We ran r²SCAN+D3(BJ) on the Mg-Ti-Cu compound MgTi2Cu3 (space group P4/mmm) and found that its E_f is -0.08 eV/atom.